Computed values

When CuAgCdGeTe₄ (I4̄) is calculated with r2SCAN+D3(BJ)-ATM+SOC, the formation energy is -0.19 eV per atom. We ran PET-OMAD-S (machine-learned potential) on TiTaAlC (P-6m2) and found that its formation energy is -0.71 eV per atom. When Y₂CoPtC (P4/mmm) is calculated with PET-OMat-S (machine-learned potential), the formation energy is -0.71 eV per atom. We ran r2SCAN on cubic CaIn₂S₄ and found that its formation energy is -1.21 eV per atom. When Ba₂Pt₂SnSbGe₄ (Amm2) is calculated with LAK (remark: doubtful: it includes the strain energy of another functional's geometry), the formation energy is -0.59 eV per atom. We ran PBEsol on YAuSi (P6̄m2) and found that its formation energy is -0.90 eV per atom. We ran r2SCAN on B5N3Sb2 (Imm2) and found that its formation energy is -0.01 eV per atom. We ran PBEsol on V₄GaGeC₂ (P6̄m2) and found that its formation energy is -0.59 eV per atom. We ran PET-OMAD-S (machine-learned potential) on PtPd₃ (Pmm2) and found that its formation energy is 0.01 eV per atom. We ran r2SCAN on Hf2GaB6 (P6/mmm) and found that its formation energy is -0.46 eV per atom. We ran vdW-DF-cx on Ti₄V₄C₃N (I4mm) (remark: doubtful: it includes the strain energy of another functional's geometry) and found that its formation energy is -0.88 eV per atom. When AgSn5 (Cmmm) is calculated with LDA, the formation energy is 0.16 eV per atom. When Li₂PdAl (F4̄3m) is calculated with PET-OMAD-S (machine-learned potential), the formation energy is -0.51 eV per atom. We ran r2SCAN+D3(BJ)-ATM on Rb₂BiSbO₄ (C2) (remark: doubtful: it includes the strain energy of another functional's geometry) and found that its formation energy is -1.58 eV per atom. When MoCu₃ (Pmmm) is calculated with HSE06, the formation energy is 0.33 eV per atom. When Mg3GaN (Pm-3m) is calculated with HSE06, the formation energy is -0.35 eV per atom. We ran r2SCAN on PbGe5 (Imm2) and found that its formation energy is 0.11 eV per atom. We ran PBEsol on NaSnAs (P3m1) and found that its formation energy is -0.31 eV per atom. We ran PET-OMAD-S (machine-learned potential) on MgCd₂STe₂ (Cm) and found that its formation energy is -0.62 eV per atom. We ran WC on MgZnSe2 (I-42d) (remark: doubtful: it includes the strain energy of another functional's geometry) and found that its formation energy is -0.93 eV per atom. When LiPbSb (P4/nmm) is calculated with PBEsol, the formation energy is -0.31 eV per atom. We ran optB88-vdW on Y₃PdLiAg (I4/mmm) (remark: doubtful: it includes the strain energy of another functional's geometry) and found that its formation energy is -0.39 eV per atom. We ran HSE06 on NbSiSb (P4/nmm) and found that its formation energy is -0.55 eV per atom. We ran PBEsol on Y₂RuNiZn (Imm2) and found that its formation energy is -0.41 eV per atom.